Computed values

harmonic transition-state theory on RPBE//rev-vdW-DF2 run on the reaction Rh(hfac)(CO)2* → Rh(hfac)(CO)* + CO* on Rh(211) precovered with 11.2 B per nm², 1.78 nm² cell, hfac: hexafluoroacetylacetonate (remark: may be too fast, as any rise to the separated fragments isn't counted) finished: 200 °C forward rate constant, log10(k/s⁻¹) = 12.3, 300 °C forward rate constant, log10(k/s⁻¹) = 12.5, 400 °C forward rate constant, log10(k/s⁻¹) = 12.6, log10 of the fraction of gas-phase collisions with the surface that lead to reaction at 300 °C = -2.0
harmonic transition-state theory on rev-vdW-DF2 run on reaction SiH(CH3)3* → SiH(CH3)2* + CH3* on Ru(0001) precovered with 3.1 Me-amd per nm², 1.59 nm² cell, Me-amd: N,N'-dimethylacetamidinate (remark: this method missed its lab check on clean surfaces' barriers; the barrier may be too high, as the path starts above the reactants' lowest state; the barrier may be too low, as DFT didn't follow the whole path; may be too fast, as any rise to the separated fragments isn't counted) finished: 200 °C forward rate constant, log10(k/s⁻¹) = -12.6, 300 °C forward rate constant, log10(k/s⁻¹) = -8.3, 400 °C forward rate constant, log10(k/s⁻¹) = -5.2, log10 of the probability of reaction per impinging gas molecule at 300 °C, provided the layer does not block it = -21.0
harmonic transition-state theory on optB88-vdW//rev-vdW-DF2 run on the reaction cyclo[C(O)CCCHCHCH]* → CCCHCHCHCO* on Ir(100) (remark: the same calculation in rev-vdW-DF2 missed its lab check on barriers) finished: 200 °C forward rate constant, log10(k/s⁻¹) = 5.6, 300 °C forward rate constant, log10(k/s⁻¹) = 6.9, 400 °C forward rate constant, log10(k/s⁻¹) = 7.9, lg(k_rev/s⁻¹) at 300 °C = 2.0
harmonic transition-state theory on rev-vdW-DF2 run on reaction MoO(acac)2(OH)* → MoO2(acac)2* + H* on Mo(111), acac: acetylacetonate (remark: this method missed its lab check on barriers; close to its periodic image, so may depend on the cell's size; the barrier may be far too high, as the path may not begin at the reactant's lowest pose) finished: 200 °C forward rate constant, log10(k/s⁻¹) = -3.7, 300 °C forward rate constant, log10(k/s⁻¹) = -0.7, 400 °C forward rate constant, log10(k/s⁻¹) = 1.4